We ran r2SCAN with hybrid band edges on the interface between P0.5Ti0.5O1.93N0.21 and GaN (remark: a learned potential made the glass) and found that its hole tunneling barrier is 0.672 eV.

We ran dielectric-dependent PBE0 on amorphous Nb0.8Hf0.2O2.06N0.23 on GaN (remark: a learned potential made the glass) and found that its calculated forbidden gap width of the dielectric is 4.285 eV.

When LaMg(110) on a LaLuO3(100) substrate is calculated with r2SCAN+rVV10 (remark: this method failed a lab check: work of separation), the separation work is 1.57 J/m².

We ran r2SCAN+rVV10 on NbIr3(100) on a Ca2Si(001) substrate (remark: this method failed a lab check: work of separation) and found that its separation work is 3.66 J/m².

When β-W(100) on a ScB12(100) substrate is calculated with r2SCAN+rVV10, the separation work is 6.47 J/m², the minimum distance across the interface d_min is 2.28 Å and the ΔΦ (W relative to ScB12) is -0.65 eV.

When P-3m1 BaMg2Sb2(0001) on Pm-3m ScF3(100) is calculated with r2SCAN+rVV10, the separation work is 0.73 J/m², the minimum distance across the interface d_min is 1.88 Å and the interface dipole is -1.15 eV.

We ran r2SCAN+rVV10 on Ag(100) on a LaTe(100) substrate and found that its separation work is 1.23 J/m², its minimum distance across the interface d_min is 2.91 Å and its ΔΦ (Ag relative to LaTe) is 1.54 eV.

When the GaAs–AlxGa1−xAs (x = 0.1875) heterointerface on GaAs(001) is calculated with HSE06+SOC, the conduction band discontinuity ΔEc (positive if higher in Al0.1875Ga0.8125As) is 0.119 eV, the valence band discontinuity ΔEv (positive if higher in GaAs) is 0.111 eV, the calculated band gap of GaAs is 1.304 eV and the calculated band gap of Al0.1875Ga0.8125As is 1.534 eV.

We ran DFT-r2SCAN on the Ti5Si3/CdTe(001) contact and found that its energy per unit interface area is 0.67 J/m².

When the LiPd(10-10)/LaYO3(100) interface is calculated with r2SCAN+rVV10 with HSE06 band edges (remark: this method failed a lab check: a barrier's change between two metals on one substrate), the n-type barrier height is 2.95 eV and the p-type barrier height is 3.41 eV.

We ran r2SCAN+rVV10 with HSE06 band edges on monolayer PdSe2 on a 1T-TaSe2 electrode (remark: this method failed a lab check: a barrier's change between two contacts, against spectra) and found that its n-type barrier height is 1.227 eV and its p-type barrier height is 1.018 eV.

When the Y/CdTe(110) contact is calculated with r2SCAN with HSE06 band edges (remark: this method failed a lab check: a barrier's change between two contacts on one III–V crystal; this method failed a lab check: a barrier's change between two nitrides or other such compounds on Si or Ge), the n-type barrier height is -0.10 eV and the p-type barrier height is 1.34 eV.

When the La3In/H-terminated diamond(111) contact is calculated with DFT-r2SCAN, the energy per unit interface area is -0.23 J/m².

We ran r2SCAN+rVV10 on cubic GeTe(111) on a hexagonal CdSe(10-10) substrate and found that its separation work is 0.52 J/m², its minimum distance across the interface d_min is 2.51 Å and its interface dipole is -0.21 eV.

When Sn(100) on a CeO2(111) substrate is calculated with r2SCAN+rVV10 (remark: this method failed a lab check: work of separation), the separation work is 0.82 J/m².

We ran r2SCAN+rVV10 on Pd4Se(100) on a Pt2Ge(10-10) substrate and found that its separation work is 3.25 J/m², its minimum distance across the interface d_min is 2.38 Å and its ΔΦ (Pd4Se relative to Pt2Ge) is -0.29 eV.